{"compound": "rock-salt NbC", "space_group": "Fm-3m", "system": "on the lattice of NbN", "method": "PBEsol", "DOS near E_F (about ±0.2 eV) [states/eV per atom]": 0.340, "⟨v_F⟩ [10⁵ m/s]": 8.521}
{"compound": "SnWTe4", "space_group": "P3m1", "method": "vdW-DF-cx", "DOS near E_F (about ±0.2 eV) [states/eV per atom]": 0.574}
{"compound": "1T-PdTe2", "method": "LDA+SOC", "DOS near E_F (about ±0.2 eV) [states/eV per atom]": 0.497, "⟨v_F⟩ [10⁵ m/s]": 6.273}
{"compound": "Nb2GeS", "space_group": "Imm2", "method": "revTPSS", "remark": "doubtful", "DOS near E_F (about ±0.2 eV) [states/eV per atom]": 0.190}